Simulation summary

- Pt2Cu3Au3 (space group Pm), Pm order with 43% unlike pairs: optB88-vdW formation energy -0.02 eV/atom
- Sc4AsTe3 (space group Cmmm, #65): r²SCAN formation energy -1.41 eV/atom
- Ga2NP (space group Pmma): SCAN (remark: doubtful: it includes the strain energy of another functional's geometry) formation energy -0.04 eV/atom
- PtHf2S6 (space group P-3m1, #164): DFT-LDA (remark: doubtful: it includes the strain energy of another functional's geometry) formation energy -1.30 eV/atom
- ZnLiCa2Ba2 (space group Amm2, #38): HSE (remark: doubtful: it includes the strain energy of another functional's geometry) formation energy -0.04 eV/atom
- In2ScYN4 (space group I-4m2, #119): GGA-PBEsol formation energy -0.88 eV/atom
- AuRbH2S2 (space group Pm, #6): GGA-PBEsol formation energy -0.36 eV/atom
- Rh2CaBaO8 (space group C2, #5): GGA-PBEsol formation energy -1.36 eV/atom